Calculations on CrMn2Ni (P4/mmm) (+1.5% uniaxial strain along [100]) with PET-OMat-S (machine-learned potential) yield an energy relative to the unstrained cell of 0.242 meV/atom and a uniaxial stress, positive in tension of 0.418 GPa.
With r²SCAN, we obtain for rhombohedral LaAlO3 (R-3c) (+2% uniaxial strain along [11-20]) an energy relative to the unstrained cell of 3.784 meV/atom and a uniaxial stress, positive in tension of 6.083 GPa.
Calculations on FrCsPb2F6 (Fm-3m, #225) ((111) plane strained biaxially by -2.4%) with r²SCAN yield an energy relative to the unstrained cell of 4.125 meV/atom and a mean in-plane stress, positive in tension of -1.202 GPa.
Calculations on MoMn2Al (Fm-3m, #225) ((001) plane strained biaxially by -1.5%) with MACE-MPA-0 (machine-learned potential) yield an energy relative to the unstrained cell of 5.195 meV/atom and a mean in-plane stress, positive in tension of -4.277 GPa.
Calculations on zinc-blende InSb (F-43m) (+2.4% uniaxial strain along [001], other dimensions held) with PBEsol yield an energy relative to the unstrained cell of 3.661 meV/atom and a uniaxial stress, positive in tension of 1.415 GPa.
Calculations on β-cristobalite silica (I-42d, #122) ((001) biaxial strain, ε_∥ = +1.6%, ε_⊥ = 0) with BKS (force field) (remark: doubtful) yield an energy relative to the unstrained cell of 9.486 meV/atom and a mean in-plane stress, positive in tension of 5.460 GPa.
Calculations on Ag2SiSe3 (P21/c) (-3.6% uniaxial strain along [010]) with PBEsol yield an energy relative to the unstrained cell of 4.099 meV/atom and a uniaxial stress, positive in tension of -1.574 GPa.
Calculations on ordered In0.25Al0.75N (Pm, #6) ((010) plane strained biaxially by -1%) with PBEsol yield an energy relative to the unstrained cell of 2.686 meV/atom and a mean in-plane stress, positive in tension of -3.636 GPa.
Calculations on Si7C (Pmm2, #25) (uniaxial [100] strain of -0.8%) with GFN1-xTB (tight binding) yield an energy relative to the unstrained cell of 0.558 meV/atom and a uniaxial stress, positive in tension of -1.188 GPa.
With r²SCAN+D3(BJ), we obtain for SnPtS3Se (Cm, #8) (uniaxial [001] strain of +2%) an energy relative to the unstrained cell of 3.587 meV/atom and a uniaxial stress, positive in tension of 2.647 GPa.
With PBEsol, we obtain for VFeSb (F-43m, #216) (uniaxial [001] strain of +1%) an energy relative to the unstrained cell of 1.171 meV/atom and a uniaxial stress, positive in tension of 2.434 GPa.
Calculations on NaGdSe2 (R-3m) (-2.4% biaxial strain in the (0001) plane) with PET-OMat-S (machine-learned potential) yield an energy relative to the unstrained cell of 9.083 meV/atom and a mean in-plane stress, positive in tension of -2.295 GPa.
Calculations on Ge2S3 (R-3, #148) (uniaxial [0001] strain of +2%) with r²SCAN+rVV10 yield an energy relative to the unstrained cell of 0.336 meV/atom and a uniaxial stress, positive in tension of 0.236 GPa.
Calculations on trigonal barium disilicide ((0001) plane strained biaxially by +0.75%) with PET-OMAD-S (machine-learned potential) yield an energy relative to the unstrained cell of 1.040 meV/atom and a mean in-plane stress, positive in tension of 0.880 GPa.
With r²SCAN, we obtain for Ba4Y3LuO10 (Cm, #8) ((010) plane strained biaxially by -3%) an energy relative to the unstrained cell of 16.39 meV/atom and a mean in-plane stress, positive in tension of -4.886 GPa.
With LAK, we obtain for GeSi10C (P3m1, #156) ((0001) plane strained biaxially by -1%) an energy relative to the unstrained cell of 2.810 meV/atom and a mean in-plane stress, positive in tension of -2.390 GPa.
With PET-MAD-S 1.6 (machine-learned potential), we obtain for hcp titanium ((10-10) biaxial strain, ε_∥ = +2.4%, ε_⊥ = 0) an energy relative to the unstrained cell of 14.47 meV/atom and a mean in-plane stress, positive in tension of 5.401 GPa.
Calculations on Y2IrSi (Amm2, #38) (uniaxial [001] strain of +2%) with PET-OMat-S (machine-learned potential) yield an energy relative to the unstrained cell of 1.852 meV/atom and a uniaxial stress, positive in tension of 1.362 GPa.
Calculations on lead diselenide (I4/mcm, #140) ((001) plane strained biaxially by +1.5%) with GFN1-xTB (tight binding) yield an energy relative to the unstrained cell of 4.584 meV/atom and a mean in-plane stress, positive in tension of 2.119 GPa.
Calculations on Ag2CdGeS4 (I-4) (+0.75% biaxial strain in the (001) plane) with PBEsol yield an energy relative to the unstrained cell of 0.396 meV/atom and a mean in-plane stress, positive in tension of 0.376 GPa.
Calculations on CsPbInCl6 (P312, #149) (uniaxial [11-20] strain of -0.8%) with MS1 yield an energy relative to the unstrained cell of 0.085 meV/atom and a uniaxial stress, positive in tension of -0.072 GPa.
With r²SCAN, we obtain for Hg3SSe2 (P3m1, #156) (uniaxial [11-20] strain of -2.4%) an energy relative to the unstrained cell of 1.854 meV/atom and a uniaxial stress, positive in tension of -0.904 GPa.
With HSE06, we obtain for niobium diphosphide (C2/m, #12) (uniaxial [010] strain of +1.2%) an energy relative to the unstrained cell of 2.131 meV/atom and a uniaxial stress, positive in tension of 3.749 GPa.
Calculations on ZnHfN2 (P3m1) (+4.5% uniaxial strain along [0001]) with PBEsol yield an energy relative to the unstrained cell of 23.53 meV/atom and a uniaxial stress, positive in tension of 14.55 GPa.
With PBEsol, we obtain for gallium nitride (R3m, #160) ((0001) biaxial strain, ε_∥ = +1.6%, ε_⊥ = 0) an energy relative to the unstrained cell of 8.315 meV/atom and a mean in-plane stress, positive in tension of 7.065 GPa.
Calculations on hcp iridium ((11-20) plane strained biaxially by +3.6%) with GFN1-xTB (tight binding) (remark: doubtful) yield an energy relative to the unstrained cell of 5.086 meV/atom and a mean in-plane stress, positive in tension of 5.860 GPa.
With GFN1-xTB (tight binding), we obtain for Si3Ge2Sn (I-4m2, #119) (uniaxial [001] strain of -2.4%) an energy relative to the unstrained cell of 2.918 meV/atom and a uniaxial stress, positive in tension of -1.571 GPa.
With r²SCAN, we obtain for 2H-germanium (uniaxial [1-100] strain of -3%) an energy relative to the unstrained cell of 10.31 meV/atom and a uniaxial stress, positive in tension of -4.495 GPa.
With PBEsol+D3(BJ), we obtain for bismuth selenobromide (P2_1/m, #11) (strained +2.25% in shear between [010] and [100]) an energy relative to the unstrained cell of 0.480 meV/atom and a shear stress of 0.240 GPa.
Calculations on LiIn2SbTe2 (I-4m2, #119) ((110) plane strained biaxially by -0.75%) with TM yield an energy relative to the unstrained cell of 0.511 meV/atom and a mean in-plane stress, positive in tension of -0.281 GPa.
Calculations on CoNi3 (R-3m, #166) ((0001) plane strained biaxially by +0.8%) with EAM (force field) yield an energy relative to the unstrained cell of 1.310 meV/atom and a mean in-plane stress, positive in tension of 2.255 GPa.
Calculations on chalcopyrite copper gallium diselenide (uniaxial [100] strain of -0.8%) with CHGNet 0.3.0+D3(BJ) (machine-learned potential) yield an energy relative to the unstrained cell of 0.063 meV/atom and a uniaxial stress, positive in tension of -0.116 GPa.